First-principles data

At the PET-OMat-S (machine-learned potential) level, AlPO4 (aluminium phosphate) (P21) (-1.2% (001) biaxial strain) shows a wavenumber of the lowest-lying optical phonon at the Brillouin zone centre (negative if imaginary) of 48.40 cm-1.
At the r2SCAN+D3(BJ) level, In2Sb2S3Te3 (R-3m) (remark: without LO-TO splitting) shows a highest-frequency Γ mode without LO–TO splitting of 255 cm-1.
According to PET-MAD-S 1.6 (machine-learned potential), Pb3SnS2Se2 (Cmmm) (2 GPa) has a wavenumber of the lowest-lying optical phonon at the Brillouin zone centre (negative if imaginary) of -85.82 cm-1.
At the r2SCAN+D3(BJ) level, Cu2VTe2S2 (Cmm2) shows an atomic volume of 24 Å³ per atom.
At the TM level, V3Mo3Ge2 (R32) shows an E_f of -0.4 eV atom⁻¹.
According to GGA-PBEsol, MgMnTeO6 (P312) (remark: not the ground state) has an E_f of -1.7 eV atom⁻¹.
According to GGA-PBEsol, Be3ZnCd2S4Se2 (P1) has an atomic volume of 19 Å³ per atom.
According to optB88-vdW, Rb2AuCuSe2 (C2/m) has an atomic volume of 34 Å³ per atom.